First-principles data

Within GFN1-xTB (tight binding), AlAs3Ga2 (P3m1, trigonal) (remark: without LO-TO splitting) is found to have a highest zone-center phonon of 328 cm-1.
ordered Hf0.5Zr0.5Se2 (Pmmn, orthorhombic) was studied in PBE0@PBE, where its calculated smallest direct gap equals 1.856 eV.
AlLa2O6Y (C2/m, monoclinic) was studied in LDA, where its volume equals 12.6 Å³/atom.
Rb2InGaSe4 (I-42m) was studied in GGA-PBEsol, where its volume equals 28.6 Å³/atom.
Within HSE, GaSc3O6 (R3) (+2% biaxial strain in the (0001) plane, other dimensions held) is found to have a calculated smallest direct gap of 5.947 eV.
TeO2 (P42/mnm) was studied in PW91, where its density of states within about 0.2 eV of the Fermi level equals 0.042 states/eV per atom.
Within GGA-PBEsol, Hf2ZrTi2O10 (R3m) (remark: doubtful) is found to have an electron effective mass of 3.13 m_e.
Within PET-MAD-S 1.6 (machine-learned potential), Na5RbS6 (Amm2, orthorhombic) is found to have a formation energy of -1.01 eV/atom.